Simulation summary

Formula & Symmetry & Functional & Formation energy [eV per atom] \\
\hline
Pt3B & P6322 & DFT-r2SCAN & -0.19 \\